Computed values

- LuNi₂Si₂ in No. 139, uniaxial strain ε = +1% along [100]: SOGGA density of states within about 0.2 eV of the Fermi level 0.593 states/eV per atom, energy relative to the unstrained cell 0.770 meV/atom, uniaxial stress, positive in tension 1.919 GPa
- Hf2Pd3Ag in P4mm, +1% uniaxial strain along [001], other dimensions held: BEEF-vdW density of states within about 0.2 eV of the Fermi level 0.394 states/eV per atom, energy relative to the unstrained cell 1.179 meV/atom, uniaxial stress, positive in tension 2.081 GPa
- V5Ga in Cmmm: optB86b-vdW density of states within about 0.2 eV of the Fermi level 1.037 states/eV per atom
- YZrCu₂Ge₂ in No. 187: SOGGA11 density of states within about 0.2 eV of the Fermi level 0.412 states/eV per atom
- InSnSb in No. 156, uniaxial strain ε = +0.75% along [0001]: HSE06 hybrid DFT density of states within about 0.2 eV of the Fermi level 0.309 states/eV per atom, mean Fermi velocity 10.34 10⁵ m/s
- Hf₅Pd₃ in No. 123: SCAN density of states within about 0.2 eV of the Fermi level 0.684 states/eV per atom
- RuPt₂CuAl₂ in No. 115: GGA-PBEsol density of states within about 0.2 eV of the Fermi level 0.700 states/eV per atom, shear modulus (Hill average) 24.89 GPa, Young's modulus (Hill average) 71.12 GPa, elastic constant C11 194.5 GPa, elastic constant C12 141.4 GPa, elastic constant C13 155.3 GPa
- CmNi₂ in No. 227: LDA (VWN) density of states within about 0.2 eV of the Fermi level 0.475 states/eV per atom, largest spin moment on one atom 6.435 μB